Simulation summary

We ran r²SCAN on (211) cleavage of TiC (Fm-3m) (cleavage through an atomic plane whose atoms are split between the two surfaces, C-terminated on one side and Ti-terminated on the other) (remark: this cut was chosen for its relaxed work, and a flat one may break fewer bonds) and found that its surface broken bond density D$_b$ is 34.9 per nm².
When (111) cleavage of PdCu (Pm-3m) (cleaved between atomic layers 0.86 Å apart, one surface Cu-terminated and the other Pd-terminated) is calculated with r²SCAN, the surface broken bond density D$_b$ is 78.0 per nm² and the longitudinal elastic constant normal to the plane is 299 GPa.
When cleavage on the (0001) plane of V2AlC (P63/mmc) (MAX-phase structure, cut between atomic planes 2.15 Å apart, with V outermost on one side and Al on the other) is calculated with r²SCAN, the surface broken bond density D$_b$ is 41.6 per nm² and the longitudinal elastic constant normal to the plane is 348 GPa.